First-principles data

Formula, System, Method, Outward z-displacement of F at time 6.92 fs [Å], Outward z-displacement of F at time 15.3 fs [Å], Outward z-displacement of F at time 24.01 fs [Å], Outward z-displacement of F at time 36.91 fs [Å], Outward z-displacement of F at time 52.22 fs [Å]
clean TiN(100) surface after addition of 8.4 F/nm², "recoil ejection of F from the surface, outermost F atom with 1 F-Ti bond to the surface, 6.553 eV recoil along the outward surface normal, 0.71 nm² cell, 0 K, single trajectory", r²SCAN molecular dynamics, 0.53, 1.06, 1.50, 2.03, 2.57